DFT-HSE06 gives an O vacancy near the interface of HfO2/SiO2 on Si(001) (model 2) (1.1 Å into the amorphous HfO2 from interface 3, the second interface of SiO2 with HfO2, at a site bonded to 2 Hf + 1 Si) (remark: one site in one model) a net spin moment (charge state +2) of 0.00 μB and a shortest distance across the vacancy, Hf-Hf (charge state +2) of 3.32 Å.
DFT-HSE06 predicts that O on C's site with added H near the interface of nitrided SiO2 on the polar faces of 4H-SiC (0.9 Å into the 4H-SiC from interface 1, the Si face, (0001), of 4H-SiC against nitrided SiO2) (remark: one site in one model) has a net spin moment (charge state +2) of 1 μB and a largest Hirshfeld spin of one atom, on Si (charge state +2) of 0.45 μB.
DFT-HSE06 gives an O vacancy near the interface of Hf0.5Zr0.5O2/SiO2 on Si(001) (1.1 Å into the amorphous Hf0.5Zr0.5O2 from interface 2, the first interface of SiO2 with Hf0.5Zr0.5O2, at a site bonded to 1 Hf + 2 Zr) (remark: one site in one model) a net spin moment (charge state +2) of 0.00 μB and a shortest distance across the vacancy, Hf-Zr (charge state +2) of 3.64 Å.
DFT-HSE06 gives a Si vacancy with added 4 H near the interface of pseudomorphic Si0.75Ge0.25 on Si(001) (3.4 Å into the Si0.75Ge0.25 from interface 1) (remark: one site in one model) a net spin moment (charge state 0) of 0.00 μB.